Relaxed structures from a DFT study of interstitial He at the C core of the basal 90° Shockley partial in SiC (P63mc)

They can include metastable forms and reference structures, such as a clean host or a free molecule. Learned potentials proposed many of the starting structures, and made any amorphous part.

The defect in the dipole's cell (C448HeSi448), relaxed in r2SCAN:
897
Lattice="19.5304 -20.1947 -1.4829 17.7455 20.1947 1.5496 0 0 12.3107" pbc="T T T"
C 7.008 -2.982 -0.085
Si 5.33 -2.255 -0.105
C 19.102 -17.97 -0.037
Si 20.9 -17.345 -0.037
C 20.983 -15.451 -0.012
C 15.689 -15.424 -0.016
Si 17.462 -14.801 -0.01
Si 22.775 -14.827 -0.004
C 17.499 -12.908 0.012
C 22.814 -12.921 0.023
Si 15.736 -12.276 0.013
Si 21.041 -12.286 0.02
Si 26.388 -12.313 0.047
C 10.429 -10.416 0.023
C 15.736 -10.396 0.033
C 21.052 -10.391 0.04
Si 13.963 -9.779 0.033
Si 19.272 -9.76 0.041
Si 24.619 -9.747 0.05
C 8.648 -7.952 0.005
Si 10.42 -7.357 0.037
C 31.812 -5.316 0.027
Si 6.933 -4.855 -0.034
Si 28.179 -4.575 0.036
C 33.735 -2.811 -0.009
C 28.169 -2.601 0.001
Si 31.967 -2.149 -0.024
C 26.399 -10.396 0.053
C 13.941 -7.9 0.051
C 19.25 -7.863 0.061
C 24.615 -7.83 0.065
C 29.973 -7.824 0.052
Si 15.696 -7.258 0.061
Si 21.022 -7.231 0.067
Si 26.399 -7.177 0.067
C 10.411 -5.509 0.062
C 15.645 -5.375 0.086
C 20.968 -5.339 0.088
C 26.383 -5.256 0.081
Si 12.137 -4.817 0.085
Si 17.393 -4.729 0.091
Si 22.738 -4.693 0.096
C 12.081 -2.931 0.132
C 17.281 -2.837 0.115
C 22.622 -2.799 0.126
Si 15.486 -2.225 0.124
Si 20.794 -2.187 0.12
Si 26.226 -2.075 0.133
C 20.579 -0.304 0.139
Si 18.774 0.323 0.129
Si 10.315 -2.406 0.16
C 15.275 -0.34 0.151
Si 13.47 0.268 0.193
Si 24.049 0.369 0.196
He 11.52 1.058 0.207
C 25.843 -0.22 0.301
C 9.88 -0.574 0.458
C 8.298 -0.566 1.105
C 29.621 -0.195 1.302
C 4.434 -2.877 1.446
Si 7.883 -2.396 1.444
Si 2.711 -2.214 1.449
C 2.928 -0.319 1.409
Si 4.756 0.292 1.363
Si 31.411 0.386 1.423
C 4.935 2.183 1.429
Si 6.773 2.768 1.441
Si 18.244 -17.333 1.504
C 23.656 -15.471 1.531
C 18.328 -15.441 1.525
Si 14.833 -14.776 1.527
Si 20.11 -14.812 1.531
C 14.857 -12.894 1.549
Si 7.766 -7.352 1.538
C 7.778 -5.497 1.52
C 30.999 -2.759 1.528
Si 34.669 -2.185 1.523
Si 29.209 -2.05 1.499
C 34.879 -0.291 1.486
Si 36.682 0.333 1.498
C 31.587 2.275 1.496
Si 33.36 2.882 1.51
Si 28.167 3.021 1.524
C 6.819 4.677 1.495
C 28.18 4.869 1.54
Si 29.949 5.451 1.538
Si 10.429 10.44 1.544
C 15.8 12.31 1.53
C 21.099 12.283 1.533
Si 17.584 12.932 1.527
Si 22.871 12.886 1.534
Si 12.242 12.975 1.528
C 17.643 14.824 1.504
C 22.907 14.762 1.51
Si 14.099 15.486 1.502
Si 19.434 15.452 1.499
C 19.553 17.349 1.467
Si 17.809 17.995 1.468
C 20.151 -12.913 1.555
C 25.487 -12.944 1.578
Si 13.092 -12.272 1.55
Si 18.383 -12.282 1.555
Si 23.712 -12.294 1.567
C 13.088 -10.406 1.567
C 18.388 -10.394 1.575
C 23.725 -10.389 1.584
Si 11.313 -9.807 1.565
Si 16.613 -9.764 1.576
Si 21.942 -9.754 1.584
Si 27.291 -9.746 1.595
C 11.302 -7.946 1.576
C 16.588 -7.875 1.596
C 21.928 -7.85 1.602
C 27.296 -7.818 1.602
Si 13.053 -7.297 1.592
Si 18.352 -7.243 1.603
Si 23.706 -7.209 1.608
Si 29.079 -7.17 1.59
C 13.018 -5.424 1.619
C 18.295 -5.355 1.626
C 23.665 -5.31 1.628
C 29.092 -5.235 1.577
Si 9.54 -4.92 1.602
Si 14.752 -4.752 1.629
Si 20.054 -4.714 1.632
Si 30.924 -4.659 1.563
Si 25.445 -4.645 1.631
C 21.252 2.229 1.647
C 26.432 2.39 1.638
Si 17.707 2.839 1.642
Si 22.989 2.877 1.646
C 12.24 4.68 1.608
C 17.619 4.728 1.612
C 22.923 4.761 1.611
Si 8.625 5.289 1.563
Si 14.026 5.336 1.604
Si 19.382 5.366 1.608
Si 24.665 5.431 1.596
C 8.636 7.221 1.556
C 13.993 7.243 1.58
C 19.341 7.259 1.583
C 24.644 7.301 1.577
C 29.955 7.32 1.558
Si 12.204 7.866 1.571
Si 17.561 7.881 1.579
Si 22.87 7.894 1.579
Si 28.18 7.921 1.562
C 12.206 9.779 1.551
C 17.551 9.772 1.557
C 22.856 9.766 1.562
Si 15.777 10.408 1.551
Si 21.089 10.396 1.556
Si 26.397 10.379 1.565
C 9.552 -3.09 1.669
C 14.652 -2.859 1.661
C 19.936 -2.821 1.656
C 25.352 -2.746 1.669
Si 12.866 -2.257 1.682
Si 18.128 -2.202 1.656
Si 23.488 -2.157 1.669
C 17.925 -0.316 1.671
C 23.221 -0.279 1.721
Si 16.115 0.31 1.685
Si 21.421 0.338 1.683
C 10.495 2.099 1.682
C 15.947 2.204 1.653
Si 12.316 2.784 1.665
C 12.579 -0.375 1.765
Si 10.669 0.172 1.93
Si 26.625 0.544 1.883
Si 7.484 0.205 2.749
Si 28.833 0.548 2.805
C 5.614 -0.361 2.875
C 19.102 -17.97 3.041
Si 20.899 -17.345 3.041
Si 6.932 -4.856 3.045
C 7.006 -2.983 2.994
Si 5.329 -2.255 2.974
C 32.237 -0.263 2.976
Si 2.071 0.321 2.957
Si 34.035 0.349 3.02
C 7.677 2.106 2.973
C 2.239 2.213 2.98
C 34.205 2.24 3.046
C 29.009 2.395 3.041
Si 4.053 2.826 2.976
Si 30.768 2.943 3.043
Si 5.929 5.333 3.035
C 14.975 14.841 3.044
C 20.288 14.807 3.043
Si 22.069 15.421 3.04
Si 16.778 15.465 3.039
C 16.894 17.363 3.013
C 20.983 -15.451 3.066
C 15.689 -15.424 3.062
Si 17.462 -14.801 3.068
Si 22.775 -14.827 3.074
C 17.499 -12.908 3.09
C 22.814 -12.921 3.1
Si 15.736 -12.276 3.091
Si 21.041 -12.286 3.098
Si 26.387 -12.312 3.125
C 10.429 -10.416 3.101
C 15.736 -10.396 3.11
C 21.051 -10.391 3.118
C 26.398 -10.395 3.13
Si 13.963 -9.779 3.11
Si 19.272 -9.76 3.118
Si 24.618 -9.747 3.128
C 8.647 -7.953 3.083
C 13.941 -7.9 3.129
C 19.25 -7.863 3.139
C 24.615 -7.83 3.143
C 29.973 -7.824 3.13
Si 10.42 -7.358 3.115
Si 15.696 -7.258 3.138
Si 21.022 -7.23 3.144
Si 26.399 -7.177 3.145
C 10.411 -5.51 3.139
C 31.812 -5.316 3.104
Si 28.179 -4.575 3.114
C 33.735 -2.811 3.068
C 28.17 -2.601 3.079
Si 31.967 -2.149 3.053
C 9.524 4.635 3.124
C 14.938 4.712 3.15
C 25.547 4.832 3.136
C 30.813 4.817 3.071
Si 11.319 5.301 3.137
Si 16.713 5.355 3.146
Si 22.033 5.382 3.146
Si 27.302 5.466 3.09
C 11.31 7.223 3.112
C 16.673 7.253 3.121
C 21.997 7.267 3.122
C 27.296 7.326 3.099
Si 9.53 7.867 3.096
Si 14.886 7.874 3.116
Si 20.221 7.884 3.119
Si 25.52 7.912 3.112
C 9.536 9.79 3.084
C 14.882 9.774 3.094
C 20.208 9.767 3.098
C 25.511 9.772 3.105
Si 13.105 10.418 3.087
Si 18.438 10.404 3.092
Si 23.738 10.385 3.098
C 13.126 12.329 3.07
C 18.457 12.3 3.069
C 23.738 12.258 3.079
Si 14.92 12.945 3.065
Si 20.234 12.918 3.068
C 15.644 -5.375 3.163
C 20.968 -5.339 3.166
C 26.383 -5.256 3.159
Si 12.138 -4.819 3.162
Si 17.392 -4.727 3.169
Si 22.738 -4.693 3.174
C 12.082 -2.934 3.21
C 17.278 -2.835 3.193
C 22.622 -2.799 3.204
Si 10.316 -2.415 3.237
Si 15.482 -2.218 3.202
Si 20.794 -2.187 3.198
Si 26.226 -2.075 3.21
C 15.258 -0.332 3.23
C 20.579 -0.303 3.218
Si 18.774 0.323 3.208
C 13.252 2.173 3.208
C 18.61 2.216 3.185
C 23.869 2.26 3.191
Si 9.534 2.704 3.153
Si 15.026 2.819 3.187
Si 20.361 2.852 3.181
Si 25.571 2.97 3.175
C 20.278 4.738 3.152
Si 13.428 0.279 3.275
Si 24.049 0.369 3.274
C 25.843 -0.22 3.379
C 9.881 -0.581 3.545
C 8.302 -0.563 4.179
C 29.622 -0.195 4.379
Si 4.755 0.292 4.442
C 4.434 -2.877 4.524
Si 7.885 -2.396 4.52
Si 2.711 -2.214 4.527
C 2.928 -0.318 4.487
Si 31.411 0.386 4.501
C 4.934 2.184 4.508
Si 6.772 2.768 4.518
C 19.553 17.349 4.545
Si 17.809 17.995 4.546
C 18.005 19.891 4.519
Si 18.244 -17.333 4.582
C 23.655 -15.471 4.609
C 18.328 -15.441 4.603
Si 14.833 -14.776 4.604
Si 20.109 -14.812 4.608
C 14.857 -12.894 4.626
C 20.151 -12.913 4.632
Si 13.092 -12.272 4.628
Si 18.382 -12.282 4.633
Si 23.711 -12.294 4.645
C 13.088 -10.406 4.645
Si 11.313 -9.807 4.643
Si 7.766 -7.353 4.615
C 7.778 -5.497 4.598
Si 30.924 -4.659 4.64
C 30.999 -2.759 4.606
Si 34.669 -2.185 4.601
Si 29.209 -2.05 4.577
C 34.879 -0.291 4.564
Si 36.682 0.333 4.575
C 31.587 2.275 4.574
Si 33.36 2.882 4.587
Si 28.167 3.021 4.602
C 6.818 4.678 4.573
C 28.18 4.869 4.618
Si 8.624 5.292 4.643
Si 29.949 5.451 4.615
C 8.634 7.223 4.635
C 29.955 7.32 4.636
Si 12.204 7.866 4.649
Si 28.18 7.921 4.639
C 12.206 9.779 4.629
C 17.551 9.771 4.635
C 22.856 9.766 4.64
Si 10.429 10.44 4.622
Si 15.777 10.408 4.629
Si 21.089 10.396 4.633
Si 26.397 10.379 4.643
C 15.8 12.31 4.607
C 21.099 12.283 4.611
Si 17.584 12.932 4.604
Si 22.87 12.885 4.612
Si 12.242 12.975 4.606
C 17.643 14.824 4.582
C 22.906 14.762 4.588
Si 14.099 15.486 4.579
Si 19.434 15.452 4.577
C 25.487 -12.944 4.656
C 18.388 -10.394 4.653
C 23.724 -10.389 4.662
Si 16.613 -9.764 4.653
Si 21.942 -9.754 4.661
Si 27.291 -9.746 4.673
C 11.302 -7.946 4.654
C 16.588 -7.875 4.674
C 21.928 -7.85 4.68
C 27.296 -7.818 4.68
Si 13.053 -7.298 4.67
Si 18.352 -7.242 4.68
Si 23.706 -7.209 4.685
Si 29.079 -7.17 4.668
C 13.018 -5.425 4.697
C 18.295 -5.355 4.703
C 23.665 -5.31 4.706
C 29.092 -5.235 4.654
Si 9.54 -4.921 4.679
Si 14.752 -4.752 4.706
Si 20.054 -4.713 4.71
Si 25.445 -4.645 4.709
C 9.553 -3.092 4.745
C 14.651 -2.859 4.739
C 19.935 -2.821 4.734
C 25.352 -2.746 4.747
Si 18.126 -2.201 4.734
Si 23.488 -2.157 4.747
C 17.923 -0.316 4.748
C 10.509 2.086 4.732
C 15.943 2.203 4.73
C 21.252 2.229 4.725
C 26.432 2.389 4.716
Si 12.305 2.77 4.73
Si 17.705 2.838 4.719
Si 22.989 2.877 4.724
C 12.237 4.674 4.684
C 17.617 4.727 4.69
C 22.923 4.761 4.688
Si 14.022 5.332 4.682
Si 19.382 5.365 4.685
Si 24.665 5.431 4.674
C 13.992 7.24 4.657
C 19.34 7.258 4.661
C 24.644 7.301 4.655
Si 17.56 7.88 4.657
Si 22.87 7.894 4.657
Si 12.866 -2.26 4.759
C 12.576 -0.377 4.841
C 23.221 -0.279 4.799
Si 16.109 0.309 4.76
Si 21.421 0.338 4.76
Si 10.704 0.186 4.975
Si 26.625 0.544 4.961
Si 7.487 0.205 5.824
Si 28.833 0.548 5.883
C 5.616 -0.361 5.951
Si 2.07 0.321 6.035
C 7.682 2.104 6.046
C 19.102 -17.97 6.119
Si 20.899 -17.345 6.119
C 20.983 -15.451 6.144
C 15.689 -15.424 6.139
Si 17.462 -14.801 6.145
Si 6.932 -4.855 6.122
C 7.007 -2.982 6.071
C 33.735 -2.811 6.146
Si 5.33 -2.255 6.051
Si 31.967 -2.149 6.131
C 32.237 -0.263 6.053
Si 34.035 0.349 6.098
C 2.238 2.213 6.058
C 34.205 2.239 6.124
C 29.009 2.395 6.119
Si 4.052 2.826 6.054
Si 30.768 2.943 6.121
C 30.813 4.817 6.149
Si 5.928 5.333 6.113
C 13.126 12.329 6.147
C 18.457 12.299 6.147
Si 14.92 12.945 6.143
Si 20.233 12.918 6.145
C 14.975 14.841 6.122
C 20.288 14.807 6.121
Si 22.068 15.421 6.118
Si 16.778 15.465 6.117
C 16.894 17.363 6.09
Si 22.775 -14.827 6.151
C 17.499 -12.908 6.168
C 22.814 -12.921 6.178
Si 15.736 -12.276 6.169
Si 21.041 -12.286 6.176
Si 26.388 -12.313 6.202
C 10.429 -10.416 6.179
C 15.736 -10.396 6.188
C 21.051 -10.391 6.195
C 26.398 -10.395 6.208
Si 13.963 -9.779 6.188
Si 19.272 -9.76 6.196
Si 24.619 -9.747 6.205
C 8.648 -7.953 6.16
C 13.941 -7.9 6.206
C 19.25 -7.863 6.216
C 24.615 -7.83 6.221
C 29.973 -7.824 6.207
Si 10.42 -7.359 6.192
Si 15.696 -7.258 6.216
Si 21.022 -7.23 6.222
Si 26.399 -7.177 6.222
C 10.412 -5.511 6.216
C 15.644 -5.375 6.241
C 20.968 -5.339 6.244
C 26.384 -5.256 6.237
C 31.812 -5.316 6.182
Si 12.138 -4.82 6.239
Si 17.392 -4.727 6.246
Si 28.179 -4.575 6.192
C 28.17 -2.601 6.156
Si 9.543 2.693 6.221
C 9.527 4.628 6.198
C 14.937 4.71 6.227
C 20.278 4.738 6.229
C 25.547 4.832 6.213
Si 11.32 5.298 6.213
Si 16.711 5.354 6.223
Si 22.032 5.382 6.223
Si 27.302 5.466 6.168
C 11.31 7.222 6.189
C 16.672 7.252 6.199
C 21.997 7.267 6.199
C 27.296 7.326 6.177
Si 9.53 7.868 6.174
Si 14.885 7.873 6.193
Si 20.221 7.883 6.196
Si 25.52 7.912 6.19
C 9.537 9.79 6.162
C 14.882 9.773 6.171
C 20.207 9.767 6.176
C 25.511 9.772 6.183
Si 13.105 10.418 6.165
Si 18.438 10.404 6.17
Si 23.738 10.385 6.176
C 23.738 12.258 6.156
Si 22.738 -4.693 6.251
C 12.082 -2.935 6.287
C 17.277 -2.835 6.271
C 22.621 -2.799 6.281
Si 10.318 -2.411 6.31
Si 15.481 -2.219 6.28
Si 20.794 -2.187 6.275
Si 26.226 -2.075 6.288
C 15.256 -0.333 6.307
C 20.579 -0.303 6.295
Si 18.773 0.323 6.285
C 13.247 2.171 6.279
C 18.609 2.215 6.262
C 23.869 2.26 6.269
Si 15.022 2.818 6.263
Si 20.36 2.851 6.258
Si 25.572 2.97 6.253
Si 13.428 0.278 6.353
Si 24.049 0.369 6.352
C 25.843 -0.22 6.457
C 9.893 -0.577 6.605
C 8.305 -0.561 7.253
C 29.621 -0.195 7.457
Si 4.755 0.293 7.518
C 4.434 -2.876 7.602
Si 7.887 -2.394 7.595
Si 2.711 -2.214 7.604
C 2.928 -0.318 7.564
C 34.879 -0.291 7.642
Si 31.411 0.386 7.578
C 4.935 2.184 7.584
Si 6.775 2.768 7.593
C 6.819 4.677 7.65
C 19.552 17.349 7.623
Si 17.809 17.995 7.623
C 18.005 19.891 7.596
Si 18.244 -17.333 7.66
C 23.656 -15.471 7.686
C 18.328 -15.441 7.681
Si 14.833 -14.776 7.682
Si 20.109 -14.812 7.686
C 14.857 -12.894 7.704
C 20.151 -12.913 7.71
C 25.487 -12.945 7.733
Si 13.092 -12.272 7.705
Si 18.382 -12.282 7.71
Si 23.712 -12.295 7.723
C 13.088 -10.406 7.723
C 18.388 -10.394 7.73
C 23.725 -10.389 7.739
Si 11.313 -9.807 7.721
Si 16.613 -9.764 7.731
Si 21.942 -9.754 7.739
C 11.302 -7.946 7.732
Si 7.766 -7.353 7.693
Si 13.053 -7.298 7.747
Si 29.079 -7.17 7.745
C 7.778 -5.498 7.675
C 29.092 -5.235 7.732
Si 30.924 -4.659 7.718
C 30.999 -2.759 7.684
Si 34.669 -2.185 7.678
Si 29.209 -2.05 7.655
Si 36.682 0.333 7.653
C 31.587 2.275 7.652
Si 33.36 2.882 7.665
Si 28.167 3.021 7.68
C 28.18 4.869 7.695
Si 8.625 5.29 7.717
Si 29.949 5.451 7.693
C 8.635 7.222 7.711
C 13.992 7.24 7.735
C 19.34 7.258 7.739
C 24.644 7.301 7.732
C 29.955 7.32 7.713
Si 12.204 7.865 7.726
Si 17.559 7.88 7.734
Si 22.87 7.894 7.734
Si 28.18 7.921 7.717
C 12.206 9.779 7.706
C 17.551 9.771 7.712
C 22.856 9.766 7.717
Si 10.429 10.44 7.7
Si 15.776 10.408 7.706
Si 21.089 10.396 7.711
Si 26.397 10.379 7.721
C 15.8 12.31 7.685
C 21.099 12.283 7.688
Si 17.584 12.932 7.682
Si 22.87 12.886 7.69
Si 12.242 12.975 7.684
C 17.643 14.824 7.66
C 22.906 14.762 7.665
Si 14.099 15.486 7.657
Si 19.434 15.452 7.655
Si 27.291 -9.746 7.75
C 16.588 -7.875 7.751
C 21.928 -7.85 7.758
C 27.296 -7.818 7.757
Si 18.352 -7.242 7.758
Si 23.706 -7.209 7.763
C 13.018 -5.425 7.774
C 18.295 -5.355 7.781
C 23.665 -5.31 7.783
Si 9.54 -4.923 7.755
Si 14.752 -4.752 7.784
Si 20.054 -4.714 7.787
Si 25.445 -4.645 7.787
C 9.554 -3.094 7.817
C 14.651 -2.859 7.817
C 19.935 -2.821 7.811
C 25.352 -2.746 7.824
Si 12.866 -2.261 7.835
Si 18.127 -2.201 7.811
Si 23.488 -2.157 7.825
C 17.923 -0.316 7.825
Si 16.11 0.309 7.837
Si 21.421 0.338 7.837
C 10.509 2.084 7.805
C 15.942 2.202 7.805
C 21.252 2.229 7.802
C 26.432 2.389 7.794
Si 12.305 2.768 7.803
Si 17.705 2.837 7.796
Si 22.99 2.877 7.801
C 12.237 4.672 7.761
C 17.617 4.726 7.767
C 22.923 4.761 7.766
Si 14.022 5.332 7.76
Si 19.381 5.365 7.763
Si 24.665 5.431 7.751
C 12.577 -0.378 7.916
C 23.221 -0.279 7.876
Si 10.704 0.183 8.04
Si 26.625 0.544 8.038
Si 7.487 0.207 8.9
C 5.616 -0.36 9.028
Si 28.833 0.548 8.96
C 7.009 -2.981 9.147
Si 5.331 -2.254 9.128
C 32.237 -0.263 9.131
Si 2.071 0.321 9.112
C 7.682 2.105 9.122
C 2.239 2.213 9.135
Si 4.053 2.826 9.131
C 19.102 -17.97 9.196
Si 20.9 -17.345 9.196
C 20.983 -15.451 9.221
C 15.689 -15.424 9.217
Si 17.462 -14.801 9.223
Si 22.775 -14.827 9.229
C 17.499 -12.908 9.245
Si 15.736 -12.276 9.246
C 8.647 -7.953 9.238
Si 6.933 -4.855 9.199
C 33.735 -2.811 9.224
C 28.17 -2.601 9.234
Si 31.967 -2.149 9.209
Si 34.035 0.349 9.175
C 34.205 2.24 9.202
C 29.009 2.395 9.197
Si 30.768 2.943 9.198
C 30.813 4.817 9.226
Si 5.929 5.333 9.19
Si 27.302 5.466 9.245
C 9.537 9.79 9.239
C 14.882 9.773 9.249
Si 13.105 10.417 9.243
Si 18.438 10.404 9.247
C 13.126 12.329 9.225
C 18.457 12.3 9.225
C 23.738 12.258 9.234
Si 14.92 12.945 9.22
Si 20.234 12.918 9.223
C 14.975 14.841 9.2
C 20.288 14.807 9.199
Si 22.069 15.421 9.195
Si 16.778 15.465 9.195
C 16.894 17.363 9.168
C 22.814 -12.921 9.256
Si 21.041 -12.286 9.254
Si 26.388 -12.314 9.28
C 10.429 -10.416 9.256
C 15.736 -10.396 9.266
C 21.052 -10.391 9.273
C 26.399 -10.396 9.286
Si 13.963 -9.779 9.266
Si 19.272 -9.76 9.274
Si 24.619 -9.747 9.283
C 13.941 -7.9 9.284
C 19.25 -7.863 9.294
C 24.615 -7.83 9.298
C 29.973 -7.824 9.285
Si 10.42 -7.358 9.27
Si 15.696 -7.258 9.293
Si 21.022 -7.231 9.3
Si 26.399 -7.177 9.3
C 10.411 -5.509 9.294
C 15.644 -5.375 9.318
C 20.968 -5.339 9.321
C 26.383 -5.256 9.314
C 31.812 -5.316 9.26
Si 12.138 -4.82 9.317
Si 17.392 -4.728 9.324
Si 22.738 -4.693 9.329
Si 28.179 -4.575 9.269
C 17.278 -2.835 9.348
C 18.61 2.215 9.338
C 23.869 2.26 9.346
Si 9.542 2.697 9.294
Si 15.024 2.818 9.339
Si 20.361 2.852 9.335
Si 25.571 2.97 9.33
C 9.526 4.63 9.273
C 14.938 4.711 9.305
C 20.278 4.738 9.306
C 25.547 4.832 9.291
Si 11.32 5.298 9.289
Si 16.712 5.354 9.301
Si 22.033 5.382 9.301
C 11.31 7.222 9.267
C 16.672 7.253 9.276
C 21.997 7.267 9.277
C 27.296 7.326 9.255
Si 9.53 7.867 9.251
Si 14.886 7.874 9.27
Si 20.221 7.884 9.274
Si 25.52 7.912 9.267
C 20.208 9.767 9.253
C 25.511 9.772 9.261
Si 23.738 10.385 9.254
C 12.082 -2.936 9.364
C 22.622 -2.799 9.359
Si 10.316 -2.42 9.383
Si 15.483 -2.219 9.358
Si 20.794 -2.187 9.353
Si 26.226 -2.075 9.366
C 15.26 -0.333 9.384
C 20.579 -0.304 9.372
Si 13.43 0.275 9.429
Si 18.774 0.323 9.361
Si 24.049 0.369 9.429
C 13.251 2.169 9.351
C 25.843 -0.22 9.534
C 9.882 -0.593 9.658
C 8.3 -0.563 10.33
C 29.621 -0.195 10.535
C 2.929 -0.318 10.642
Si 4.756 0.292 10.596
Si 18.244 -17.333 10.737
C 4.435 -2.876 10.679
Si 7.886 -2.396 10.674
Si 2.711 -2.214 10.682
Si 29.209 -2.05 10.732
C 34.879 -0.291 10.719
Si 36.682 0.333 10.731
Si 31.411 0.386 10.656
C 4.935 2.183 10.661
C 31.587 2.275 10.729
Si 6.774 2.767 10.671
Si 33.36 2.882 10.743
C 6.819 4.676 10.727
C 17.643 14.824 10.737
C 22.907 14.762 10.743
Si 14.099 15.486 10.735
Si 19.434 15.452 10.732
C 19.553 17.349 10.701
Si 17.809 17.996 10.701
C 18.005 19.891 10.674
C 23.656 -15.471 10.764
C 18.328 -15.441 10.758
Si 14.833 -14.776 10.76
Si 20.11 -14.812 10.764
C 14.857 -12.894 10.782
C 20.151 -12.913 10.788
C 25.488 -12.945 10.811
Si 13.092 -12.272 10.783
Si 18.383 -12.282 10.788
Si 23.712 -12.295 10.8
C 13.088 -10.406 10.8
C 18.388 -10.394 10.808
C 23.725 -10.389 10.817
Si 11.313 -9.807 10.798
Si 16.613 -9.764 10.809
Si 21.942 -9.754 10.816
Si 27.291 -9.746 10.828
C 11.302 -7.945 10.809
C 16.588 -7.875 10.829
C 21.928 -7.85 10.835
C 27.296 -7.818 10.835
Si 7.766 -7.352 10.77
Si 13.053 -7.297 10.825
Si 18.352 -7.243 10.836
Si 23.706 -7.209 10.841
Si 29.079 -7.17 10.823
C 7.778 -5.496 10.753
C 29.092 -5.235 10.81
Si 9.541 -4.919 10.835
Si 30.924 -4.659 10.796
C 30.999 -2.759 10.761
Si 34.669 -2.185 10.756
Si 28.167 3.021 10.757
C 12.239 4.675 10.838
C 17.618 4.728 10.845
C 22.923 4.761 10.844
C 28.18 4.869 10.773
Si 8.626 5.289 10.794
Si 14.025 5.334 10.838
Si 19.382 5.366 10.84
Si 24.665 5.431 10.829
Si 29.949 5.451 10.771
C 8.636 7.221 10.789
C 13.993 7.241 10.812
C 19.341 7.258 10.816
C 24.644 7.301 10.81
C 29.955 7.32 10.791
Si 12.204 7.865 10.803
Si 17.56 7.881 10.811
Si 22.87 7.894 10.812
Si 28.18 7.921 10.795
C 12.206 9.779 10.784
C 17.551 9.772 10.79
C 22.856 9.766 10.795
Si 10.429 10.439 10.777
Si 15.777 10.408 10.784
Si 21.089 10.396 10.789
Si 26.397 10.379 10.798
C 15.8 12.31 10.763
C 21.099 12.283 10.766
Si 17.584 12.932 10.76
Si 22.871 12.886 10.767
Si 12.242 12.975 10.761
C 13.018 -5.424 10.853
C 18.295 -5.355 10.858
C 23.665 -5.31 10.861
Si 14.752 -4.752 10.862
Si 20.054 -4.714 10.865
Si 25.445 -4.645 10.864
C 9.555 -3.089 10.899
C 14.652 -2.861 10.894
C 19.936 -2.821 10.889
C 25.352 -2.746 10.902
Si 12.868 -2.259 10.912
Si 18.128 -2.202 10.888
Si 23.488 -2.157 10.902
C 17.926 -0.316 10.902
Si 16.116 0.31 10.911
Si 21.421 0.338 10.915
C 10.497 2.082 10.865
C 15.947 2.203 10.882
C 21.252 2.229 10.88
C 26.432 2.39 10.871
Si 12.314 2.774 10.873
Si 17.707 2.839 10.872
Si 22.989 2.877 10.879
C 12.58 -0.38 10.989
C 23.221 -0.279 10.954
Si 10.676 0.161 11.084
Si 26.625 0.544 11.116
Si 7.488 0.205 11.983
Si 28.833 0.548 12.038
C 5.616 -0.361 12.106
C 32.237 -0.263 12.209
Si 2.071 0.321 12.19
C 7.678 2.104 12.202
C 2.239 2.213 12.213
Si 4.053 2.826 12.209
C 16.894 17.363 12.246
Si 34.035 0.349 12.253
C 34.205 2.239 12.279
C 29.009 2.395 12.274
Si 30.768 2.943 12.276
C 30.813 4.817 12.304
Si 5.929 5.333 12.268
Si 27.302 5.466 12.323
C 11.311 7.221 12.344
C 27.296 7.326 12.332
Si 9.53 7.866 12.329
Si 14.887 7.875 12.348
Si 25.52 7.912 12.345
C 9.537 9.789 12.317
C 14.883 9.774 12.326
C 20.208 9.767 12.331
C 25.511 9.772 12.338
Si 13.105 10.418 12.32
Si 18.438 10.404 12.325
Si 23.738 10.385 12.331
C 13.126 12.329 12.303
C 18.457 12.3 12.302
C 23.739 12.258 12.312
Si 14.92 12.945 12.298
Si 20.234 12.918 12.301
C 14.975 14.841 12.277
C 20.288 14.807 12.276
Si 22.069 15.421 12.273
Si 16.778 15.465 12.272
C 13.281 2.186 12.436
C 18.609 2.216 12.417
C 23.869 2.26 12.424
Si 9.533 2.694 12.373
Si 15.036 2.83 12.418
Si 20.36 2.852 12.413
Si 25.571 2.97 12.408
C 9.527 4.628 12.352
C 14.944 4.719 12.383
C 20.278 4.738 12.384
C 25.547 4.832 12.369
Si 11.321 5.297 12.367
Si 16.715 5.359 12.378
Si 22.033 5.382 12.378
C 16.674 7.256 12.354
C 21.997 7.267 12.355
Si 20.221 7.884 12.352
C 18.005 19.891 13.752
